Computed values

| formula | space group | case | measured | functional | remark | result |
|---|---|---|---|---|---|---|
| AgCd2AlTe4 | Amm2 | - | - | GGA-PBEsol | doubtful: the gap is so narrow that the bands may be inverted | hole mass (harmonic mean over directions) 0.149 m_e |
| 15R-SiC | - | (0001) biaxial strain, ε = +0.5% | unstrained SiC (6H, P63mc): hole mass = 1 m_e | r²SCAN | - | hole mass (harmonic mean over directions) 0.590 m_e; energy relative to the unstrained cell 0.993 meV/atom; mean in-plane stress, positive in tension 3.056 GPa |
| MgSn5O6 | Cm | +0.8% uniaxial strain along [010] | - | GGA-PBE | - | hole mass (harmonic mean over directions) 1.090 m_e; energy relative to the unstrained cell 0.471 meV/atom; uniaxial stress, positive in tension 1.205 GPa |
| Mo2SSe3 | P-6m2, #187 | (0001) biaxial strain, ε = -1.5% | - | GGA-PBEsol | - | hole mass (harmonic mean over directions) 1.276 m_e |